First-principles data

TlInTe5 (I-4), I-4 order with 33% unlike pairs; PW91; calculated band gap: 0.17 eV
WReO6 (Fm-3m); LAK; calculated band gap: 0.00 eV
zirconium fluoride (Ccce); HSE06@PBE; calculated band gap: 8.31 eV
ZrTi3S4Se4 (P3m1), at the lattice parameters of ZrSn3S4Se4; GGA-PBEsol (remark: doubtful: the gap is so narrow that the bands may be crossed or inverted); calculated band gap: 0.05 eV
Hf2Ti2C3N (R-3m), +3% [0001] uniaxial strain, lateral dimensions fixed; GGA-PBE; calculated band gap: 0.00 eV
W2Mo2Se5Te3 (P3m1); GLLB-SC; calculated band gap: 0.48 eV
CsAsF6 (R-3), on the lattice of CsSbF6; PBE0; calculated band gap: 7.99 eV
BiSbAs2O10 (P-1), -2% biaxial strain in the (100) plane; GGA-PBE; calculated band gap: 1.25 eV
cubic barium titanium oxide (Pm-3m); PW91; calculated band gap: 1.73 eV [experiment: band gap = 3.41 eV (thermal gap from high-temperature equilibrium conductivity (above 600 C), conductivity minimum vs PO2)]
NbVO5 (Cm); HSE06+D3(BJ)-ATM; calculated band gap: 3.25 eV
Ti5Co11 (P4mm), +1.6% biaxial (100) strain at constant perpendicular cell length; GGA-PBEsol; calculated band gap: 0.00 eV
rocksalt lithium bromide (Fm-3m), pressurized to 0.5 GPa; HSE06 hybrid DFT; calculated band gap: 6.30 eV [experiment: LiBr (NaCl structure, Fm-3m) at ambient pressure: band gap = 7.6 eV]